Calculated properties

## anatase hafnia (1 0 0) surface, film thickness 4.0 Å
PBE results
ionization potential: 7.08 eV

## GaInSe2 (No. 8), free-standing 2D crystal, 2 monolayers
HSE03 results
ionization potential: 5.90 eV

## WSSe (No. 164), free-standing 2D crystal, 2 monolayers
PBE+D3(BJ) results
remark: doubtful
ionization potential: 4.31 eV

## GeSi3 (1 1 0) surface (No. 51), 6.9-Å-thick slab passivated with hydrogen
SCAN results
ionization potential: 5.61 eV